First-principles data

Task: estimate the PET-OMat-S (machine-learned potential) result for tetragonal Mg2CuGaSe4 (space group I-42m) (+0.8% [110] uniaxial strain).
Answer: elastic strain energy 0.309 meV per atom and applied uniaxial stress (σ > 0 for tension) 0.487 GPa